DFT results

Crystal & Space group & System & Theory & Remark & Isotropic hf interaction constant a of ⁶⁹Ga [MHz] & Axial hyperfine coupling constant b of ⁶⁹Ga (with A∥ = a + 2b) [MHz] \\
\hline
wurtzite GaN & P63mc & In on Ga's site next to a vacancy of N, charge +2, spin 1/2, about Cs symmetry, nucleus: Ga with 4 N at 1.92 to 2.01 Å, 5.19 Å from the atom with the most spin & PBEsol on HSE06 geometries & rough, as it's sensitive to the k-mesh; the isotropic part lacks core polarization & 25.8 & 1.67 \\
gallium arsenide & - & point defect Wᵢ, charge +1, spin 1/2, about C3v symmetry, nucleus: Ga with 4 As at 2.44 to 2.46 Å, 4.73 Å from the atom with the most spin, mean of 3 alike & r²SCAN on HSE06 geometries & the isotropic part lacks core polarization; in a test radical the isotropic part was over 25% off the all-electron value & 18.0 & 1.52 \\
beta-gallium oxide & - & point defect Fe_Ga, charge -1, spin 2, on the Ga site with 6 O at a mean 2.00 Å, about Cs symmetry, nucleus: Ga with 6 O at 1.95 to 2.10 Å, 3.11 Å from the atom with the most spin, mean of 2 alike & HSE & the isotropic part lacks core polarization & 2.84 & 0.60 \\
gallium phosphide & - & point defect Au_Ga, charge +1, spin 3/2, about Td symmetry, nucleus: Ga with 4 P at 2.35 to 2.37 Å, 3.85 Å from the atom with the most spin, mean of 12 alike & HSE & the ground state is unsure; the isotropic part lacks core polarization & -8.89 & 1.83 \\
aluminum nitride & - & Ga_Al–Li_Al center, charge 0, spin 1, about Cs symmetry, nucleus: Ga with 4 N at 1.92 to 1.95 Å, part of the defect, 3.17 Å from the atom with the most spin & PBEsol on HSE06 geometries & the isotropic part lacks core polarization & -33.8 & -1.25 \\
bixbyite indium oxide & - & Ga_In–Mo_In center, charge +1, spin 1, on the In site with 6 O at a mean 2.18 Å and the In site with 6 O at a mean 2.19 Å, about C1 symmetry, nucleus: Ga with 6 O at 2.00 to 2.24 Å, part of the defect, 3.35 Å from the atom with the most spin & DD-PBE0 on HSE06 geometries & the isotropic part lacks core polarization & 60.3 & 1.29 \\